Computed values

Crystal; Space group; Case; Theory; Formation energy E_f [eV]
In3PtSc4; P4/mmm; neutral V_Sc (12-fold site), 32-atom supercell, elemental reference states; PET-OMat-S (machine-learned potential); 1.31